DFT results

Formula  Space group  Case  Theory  Result  lab value
HfZr3Se8  P-3m1  -0.8% biaxial strain in the (0001) plane  PBE+D3(BJ)  lattice parameter a 7.409 Å; c 6.065 Å; mass per unit volume 6.243 g/cm^3; nearest-neighbor distance averaged over all atoms 2.670 Å; d_min(Hf–first shell) 2.664 Å; maximum first-shell bond length around hafnium 2.664 Å  -
CaAg3  I4/mmm  -  LDA  lattice parameter a 4.234 Å; c 8.292 Å; mass per unit volume 8.124 g/cm^3; nearest-neighbor distance averaged over all atoms 2.963 Å  -
InLiH2F2  R3m  -  PBEsol  lattice parameter a 3.875 Å; c 15.15 Å; mass per unit volume 4.090 g/cm^3; nearest-neighbor distance averaged over all atoms 1.915 Å; d_min(In–first shell) 1.739 Å; maximum first-shell bond length around indium 1.739 Å  -
CaErMn2O5  Pmc2_1  -  PBE+U  lattice parameter a 3.861 Å; b lattice parameter 7.896 Å; c 7.769 Å  -
Ni6BSi2  P-62m  -  PBE  lattice parameter a 6.131 Å; c 2.858 Å; mass per unit volume 7.482 g/cm^3; nearest-neighbor distance averaged over all atoms 2.237 Å  a = 6.105, c = 2.875 Å (Fe2P type (C22))
wurtzite SiGe  P63mc  +1.2% uniaxial strain along [11-20]  PBEsol  lattice parameter a 3.916 Å; c 6.454 Å; mass per unit volume 3.874 g/cm^3; nearest-neighbor distance averaged over all atoms 2.402 Å; d_min(Si–first shell) 2.402 Å; maximum first-shell bond length around silicon 2.419 Å  -
LiGaCl4  C2/m  +1.5% uniaxial strain along [010]  PBE+D3(BJ)  lattice parameter a 11.84 Å; b lattice parameter 3.608 Å; c 6.096 Å; mass per unit volume 2.848 g/cm^3; nearest-neighbor distance averaged over all atoms 2.381 Å; d_min(Ga–first shell) 2.287 Å  -
Fe3CoPtNi  P3m1  -2.25% biaxial strain in the (0001) plane  LDA  lattice parameter a 3.872 Å; c 5.038 Å; mass per unit volume 12.19 g/cm^3; nearest-neighbor distance averaged over all atoms 2.334 Å; maximum first-shell bond length around platinum 2.713 Å; εzz (z normal to the (0001) plane) 1.458 %  -